Re substituting for Mo at the Σ5 (310)[001] symmetric tilt grain boundary in bcc Mo, one Re atom per 0.31 nm² of boundary, pulled along its normal at 0 K with the lateral lattice held, 52-site bicrystal 5.2 Å across at its narrowest with boundaries 13 Å apart, strain counted from the clean bicrystal's length, tension positive; GGA-PBEsol; normal stress (at 0% strain): -0.1 GPa; normal stress (at 3% strain): 11.7 GPa; normal stress (at 6% strain): 21.0 GPa; normal stress (at 9% strain): 27.9 GPa; normal stress (at 12% strain): 29.2 GPa; normal stress (at 13.5% strain): 29.4 GPa
a free-standing (001) film of 6 cation layers cut from θ (C2/m) Al2O3, indexed on a 11.8 × 2.9 × 5.6 Å cell, 2×1 cell, with 2 NH3 taken up on each face per 34 Å² cell; one-shot HSE06 on r2SCAN+rVV10 orbitals and geometries (remark: not checked against measurements; sensitive to the arrangement of H); change in ionisation energy from the bare film (from the bulk band edge, mean of both faces): -2.03 eV